Compound  Theory  Energy from the start [eV]
Si host + 1 B + 2 O − 2 Si (q = −1, config. 042383)  Ours   (PBEsol)  -0.24